DFT results

MoLuN<sub>3</sub> in R3c was studied in DFT-LDA, where its mean electron effective mass equals 0.57 electron masses.
Within PET-MAD-S 1.6 (machine-learned potential), Ga<sub>2</sub>ZnBa<sub>8</sub> in C2/m is found to have a volume of 43.4 Å³ per atom.
Within r2SCAN+rVV10, V3Ni in Pm-3n is found to have a density of states within about 0.4 eV of the Fermi level of 1.273 states/eV per atom.
A (10-10)-oriented surface of InCuLu in P-62m (12.6 Å thick film) was studied in GGA-PBEsol (remark: doubtful), where its density of states within about 0.2 eV of the Fermi level equals 0.601 states/eV per atom.
A (100)-oriented surface of Au<sub>3</sub>Ni<sub>4</sub> in I4/mmm (6.9 Å thick film) was studied in GGA-PBEsol, where its surface energy equals 1.79 J/m².
A Ta substitutional on Nb (12-fold site) in Nb<sub>5</sub>Se<sub>4</sub> in I4/m (1 of 15 replaced) was studied in rev-vdW-DF2 (remark: doubtful: the average over energy may be far from the value at the Fermi level itself, and can even change the other way), where its density of states within about 0.4 eV of the Fermi level equals 0.574 states/eV per atom.
Within SCAN+rVV10, a neutral Hf vacancy in ZrHfGe<sub>2</sub> in R-3m (52 atoms/cell) is found to have a density of states within about 0.4 eV of the Fermi level of 0.312 states/eV per atom.
Within HSE, the (010) surface of Cd4ZnSe2Te3 in Imm2 (6.6 Å film) is found to have a calculated smallest direct gap of 2.040 eV.